Calculated properties

Task: estimate the harmonic transition-state theory on rev-vdW-DF2 result for the reaction Co(tmeda)Cl2* + BH2* → Co(tmeda)Cl* + BH2Cl* on Co(0001) (tmeda: tetramethylethylenediamine) (remark: this method missed its lab check on barriers; a pose with a barely broken bond is lower; the barrier may be far too high, as the path may not begin at the reactant's lowest pose; the path's real top is probably higher; only an estimate, as no saddle converged; further bonds break past the saddle).
Answer: log10(k_rev/s⁻¹) at 300 °C, per site at unit coverages 0.7